First-principles data

* shorted metal-ferroelectric-metal structure of Pca2_1 ZrO2(001) with Mo(110) as top and bottom electrodes, 8 cation planes thick, bcc Mo strained to fit the film, abrupt single-domain model, polarization counted from cubic fluorite, with 1/2 O removed and 1/2 N added for each outermost cation at its top interface, polarized toward the top interface, planes counted from the interface that the polarization points away from: r²SCAN+rVV10 (remark: not checked against measurements) PDOS of cation plane 1 at the Fermi level 0.10 per eV per cation, PDOS of cation plane 2 at the Fermi level 0.0072 per eV per cation, PDOS of cation plane 3 at the Fermi level 0.00045 per eV per cation, PDOS of cation plane 4 at the Fermi level 6.9e-05 per eV per cation, PDOS of cation plane 5 at the Fermi level 0.00028 per eV per cation, PDOS of cation plane 6 at the Fermi level 0.0035 per eV per cation
* amorphous GaZnO_x (Ga/Zn = 1/1), Ga atom (bonded to 4 O; 3.68 Å from the defect) at an O vacancy (charge +2; the missing O was bonded to 2 Ga and 1 Zn; nearest metals Ga at 3.0 Å, Zn at 3.0 Å, Ga at 3.0 Å, Ga at 3.0 Å and Ga at 3.7 Å): HSE06 on r²SCAN geometries (remark: such values missed their lab check; a learned potential made the glass; includes a lasting rearrangement of the glass) ⁷¹Ga quadrupolar coupling constant C_Q -16.9 MHz